DFT results

| Compound | Symmetry | Case | Functional | Result |
|---|---|---|---|---|
| ordered Sn0.3Ge0.6Si0.1 | #8 | C(Ge) (site 2 of 6), 1/18 substitution | HSE | ΔE_sub 2.62 eV |
| rocksaline MgMoN2(11-20) surface | - | 5.8 Å thin film | r²SCAN | electron affinity (EA) 3.32 eV |
| cubic CaAuBi(110) surface | - | 9.7 Å thin film | r²SCAN | specific surface energy 0.69 J m-2 |
| HfZrCSi | P4/mmm | - | GGA-PBEsol | elastic constant C13 59.21 GPa; elastic constant C33 356.4 GPa; elastic constant C44 65.84 GPa; Poisson's ratio ν_H in the Hill approximation 0.254; isotropic aggregate V_P 5.910 km s⁻¹; aggregate shear-wave velocity V_S 3.393 km s⁻¹ |